Computed values

cubic indium phosphide (F-43m), uniaxial [111] strain of +2% / PET-MAD-S 1.6+D3(BJ) (machine-learned potential) / lowest zone-center optical phonon frequency (negative if imaginary): 290.0 1/cm
monoclinic cadmium zinc chloride Cd2ZnCl6 (C2/m), (010) in-plane biaxial strain of +1.6% / DFT-LDA / effective mass of electrons: 0.33 mₑ
cubic lead ruthenium oxide PbRuO3 (Pm-3m) / DFT (PBEsol) / total magnetic moment per atom: 0.27 Bohr magnetons per atom
WSeTe (P-6m2) / HSE06@PBE / theoretical minimum direct energy gap: 1.243 eV
orthorhombic Mn-Fe-Co compound MnFe4Co3 (Cmm2), (001) in-plane biaxial strain of -1.5% / MEAM (force field) / strain energy: 5.690 meV/atom / mean biaxial stress (tension positive): -5.436 GPa
triclinic Fe3 Ge5 K2 O14 (P-1) / PBE+U / largest on-site spin moment: 3.740 μB
P1 Pb1 Te3, 2D sheet / HSE06@PBE / conduction band minimum below the vacuum level: 3.78 eV
orthorhombic ordered Ba0.5Sr0.5Hf0.5Ti0.5O3 (Pmmm), (001) in-plane biaxial strain of +0.5% / DFT (PBE) / strain energy: 0.604 meV/atom / mean biaxial stress (tension positive): 1.619 GPa
hexagonal indium aluminum sulfide InAlS3 (P6_3/mmc) / r2SCAN+rVV10 (remark: doubtful) / orientationally averaged effective hole mass (harmonic average): 0.762 mₑ
orthorhombic Cu1 Se1 Te1 V1 (Pmm2) / RPBE / D(E) averaged from about 0.2 eV below to about 0.2 eV above EF: 0.405 states/eV per atom / ⟨vF⟩: 2.699 10⁵ m/s / spin polarization near EF: 99.98 % / largest on-site spin moment: 1.953 μB
rhombohedral ordered Ga0.5Al0.5P0.5Sb0.5 (R3m) / PET-OMAD-S (machine-learned potential) / incompressibility: 60 GPa
Al2AsSb (P3m1) / DFT (PBEsol) / transverse sound velocity vt of the polycrystalline aggregate: 2.828 km/s / θD from elastic constants: 316.9 K
hexagonal palladium bismuth arsenide Pd2BiAs (P-6m2) / PET-OMAD-S (machine-learned potential) / modulus of rigidity (Hill average): 11.63 GPa / isotropic Young's modulus in the Voigt–Reuss–Hill (VRH) scheme: 33.78 GPa / C11: 126.4 GPa / C12: 112.9 GPa / C13: 110.1 GPa / C33: 133.5 GPa
cubic ordered Al0.75In0.25As (P-43m) / PBE+D3 / lowest zone-center optical phonon frequency (negative if imaginary): 66.29 1/cm
trigonal Ge2 In2 O5 (P-3m1) / rVV10 (remark: doubtful) / orientationally averaged effective hole mass (harmonic average): 1.187 mₑ
rhombohedral ordered Zn0.5Cd0.5SnO3 (R3) / AM05 / effective mass of electrons: 0.16 mₑ
orthorhombic ordered Hf0.25Zr0.25Ti0.5Si (Pmmm) / DFT (PBE) / theoretical band gap Eg: 0.00 eV
orthorhombic Zr-Ta-Pb compound Zr3Ta3Pb4 (Amm2) / vdW-DF-cx (remark: doubtful: it includes the strain energy of another functional's geometry) / ΔHf: 0.31 eV/atom
cubic platinum dibismuthide / DFT (PBEsol) / ΔHf: -0.24 eV/atom
orthorhombic copper antimonide CuSb4 (Ccce) / DFT (PBEsol) / ΔHf: 0.13 eV/atom
trigonal niobium molybdenum nitride NbMoN2 (P-3m1), (0001) in-plane biaxial strain of +1% / PET-MAD-S 1.6 (machine-learned potential) / strain energy: 3.283 meV/atom / mean biaxial stress (tension positive): 5.000 GPa
monoclinic tantalum sulfide Ta3S4 (C2/m), uniaxially strained by +2% along [100], zero transverse strain / DFT (r2SCAN) / D(E) averaged from about 0.2 eV below to about 0.2 eV above EF: 0.394 states/eV per atom
Hf2ZrTiN4 (Cm), -3% biaxial strain in the (010) plane / DFT (PBE) / D(E) averaged from about 0.2 eV below to about 0.2 eV above EF: 0.361 states/eV per atom / strain energy: 34.35 meV/atom / mean biaxial stress (tension positive): -16.83 GPa
tetragonal silver yttrium germanide AgY2Ge2 (P4/mbm), (100) in-plane biaxial strain of -1% / DFT (PBE) / theoretical band gap Eg: 0.00 eV